Simulation summary

interstitial F near the interface of amorphous HfO2 on amorphous InGa3Zn2O8, 5.4 Å into the amorphous InGa3Zn2O8 from interface 1, bonded to 1 Ga at charge +1, bonded to 2 Zn at charge -1
functional: HSE06
remark: one site in one model; a metastable level; the glass itself may hold the carrier; this method missed its lab check; includes rebonding
energy of the vertical 0 → -1 charge transition level measured from the valence band edge of amorphous InGa3Zn2O8: 3.15 eV
structural relaxation energy after vertical charging, q = 0 to q = -1: 2.37 eV
configuration coordinate displacement ΔQ for the 0/-1 transition: 24.5 amu^½ Å